| Crystal | Symmetry | Case | Method | Remark | Result | experiment |
|---|---|---|---|---|---|---|
| PtPdGeSi | P2<sub>1</sub>/m | Bi<sub>Ge</sub>, 1 in 8 | PBEsol | - | average DOS within approximately ±0.4 eV of the Fermi level 0.293 states/eV per atom | - |
| InAl3AsSb3 | R3m | Zn substituting for In, 1 in 4 | vdW-DF2 | doubtful: it includes the strain energy of another functional's geometry | ΔE<sub>sub</sub> -0.1 eV | - |
| Ga<sub>2</sub>Al<sub>3</sub>NP<sub>4</sub> (010) surface | Cm | 5.6 Å film | HSE06@PBE | - | calculated VBM–CBM gap 1.5 eV | - |
| MoO2 | - | (100) film, about 9 Å thick, with Se for the outermost O | LDA | - | magnetic moment 0.2 μ_B/atom | - |
| TaW6 | C2/m | (001) surface, 7.0 Å film | LDA | - | average DOS within approximately ±0.2 eV of the Fermi level 0.788 states/eV per atom | - |
| HgZnSe<sub>2</sub> (11-20) surface | R3m | 8.3 Å film | r2SCAN | - | calculated lowest direct band-gap energy E<sub>dir</sub> 1.413 eV | - |
| CuPt-ordered InAlP<sub>2</sub> (11-20) surface | R3m | 4.1 Å film | HSE06@PBE | - | calculated lowest direct band-gap energy E<sub>dir</sub> 2.896 eV | Al0.5In0.5P (alloy, F-43m): smallest direct gap 2.61 eV (film, 6e+17 carriers per cm³, p-type cladding layer in laser structure, photoreflectance) |
| Cd<sub>2</sub>AlIn<sub>3</sub>O<sub>8</sub> | R-3m | - | MACE-MPA-0 (machine-learned potential) | - | bulk modulus B<sub>0</sub> 133 GPa | - |
| α-potassium hydrogen fluoride (100) surface | - | 13.7 Å film | LDA | - | calculated lowest direct band-gap energy E<sub>dir</sub> 7.074 eV | - |
| Fe<sub>2</sub>ZrSi<sub>2</sub> (100) surface | I4/mmm | 3.8 Å film | LDA | doubtful: it includes the strain energy of another functional's geometry | surface energy σ 2.8 J/m2 | - |
| SiO2 | P6322 | neutral O vacancy (site 1 of 2), 36-atom cell, O-rich | PBEsol | doubtful: the cell's symmetry or starting geometry may have kept it from a lower structure | ΔE<sub>f</sub> 5.2 eV | - |
| norsethite BaMgC<sub>2</sub>O<sub>6</sub> (11-20) surface | R-3m | 5.0 Å film | MACE-MPA-0 (machine-learned potential) | - | surface energy σ 0.8 J/m2 | - |
| PtPdTe<sub>4</sub> | P2<sub>1</sub>/c | neutral Te<sub>Pt</sub>, 24-atom cell, from the pure elements | LDA | doubtful: it includes the strain energy of another functional's geometry | ΔE<sub>f</sub> 2.2 eV | - |
| 2H-molybdenum(IV) selenide | - | neutral Mo<sub>Se</sub>, 24-atom cell | LDA | - | total spin moment per cell 2 μB; maximum atom-resolved spin moment 1.451 μB | - |
| Co<sub>2</sub>NiSi<sub>6</sub> | P-3m1 | In<sub>Si</sub> (next to 1 Co and 3 Ni), 16.7% In | PBE | - | relative variation of the volume per atom 10.60 % | - |
| Cs<sub>2</sub>TeI<sub>6</sub> (cesium hexaiodotellurate(IV)) | Fm-3m | (111) surface, 6.7 Å film | LDA | - | ionization energy 6.0 eV | - |
| Zn<sub>3</sub>AlGaO<sub>6</sub> | Pm | - | LDA | - | heat of formation -2.1 eV/atom | - |
| CsOs<sub>2</sub>O<sub>6</sub> | I4<sub>1</sub>/amd | Cl<sub>O</sub>, 1 in 24 | PBEsol | - | ΔE<sub>sub</sub> 1.1 eV | - |
| rock-salt hafnium(IV) carbide (110) surface | - | 9.7 Å film | PBE | doubtful: it includes the strain energy of another functional's geometry | surface energy σ 3.8 J/m2 | HfC (phase not stated): mean surface energy 2.13 J/m² (1723 K, multiphase equilibrium) |
| In<sub>4</sub>Sb<sub>3</sub>As | P-43m | neutral V<sub>Sb</sub>, 32-atom cell | PBE | - | average outward displacement of the defect's nearest neighbors -0.087 Å; largest displacement of a host atom 0.690 Å | - |
| WZ aluminium arsenide | - | Sn<sub>Al</sub>, 1 in 24 | PBEsol | - | ΔE<sub>sub</sub> 1.6 eV | - |
| zinc-blende cadmium(II) selenide | F-43m | neutral V<sub>Se</sub>, 32-atom cell, Se-rich | PBE+D4 | doubtful: it includes the strain energy of another functional's geometry | ΔE<sub>f</sub> 2.8 eV | - |
| TiCrP (10-10) surface | P-62m | 5.5 Å film | PBEsol | doubtful | mean distance to the closest neighbouring atom 2.367 Å; vertical distance between the film's topmost and bottommost nuclei 4.111 Å; minimum nearest-neighbour distance 2.247 Å | - |
| CsLaNF (11-20) surface | R3m | 7.7 Å film | r2SCAN | doubtful: it includes the strain energy of another functional's geometry | surface energy σ 0.6 J/m2 | - |